With PBEsol, we obtain for In at the Σ11 (113)[1-10] symmetric tilt grain boundary in fcc Rh (one solute atom per 0.84 nm²) (remark: the same calculation in r2SCAN missed its lab check) a minimum segregation energy over all sites, relative to a substitutional site in bulk Rh (negative if bound) of -0.38 eV.